First-principles data

Within HSE06 (on a learned potential's structure, coarse mesh), the S-decorated (101̄5) grain boundary of Ru (interstitial site no. 2) is found to have a grain boundary segregation energy per defect of -2.22 eV.
Within HSE06 (on a learned potential's structure, coarse mesh), a Σ13(134) grain boundary in Mo with its tight atom taken out, in a 2-fold cell is found to have a grain boundary segregation energy per defect of -0.177 eV and a GB energy of 3.216 J/m2.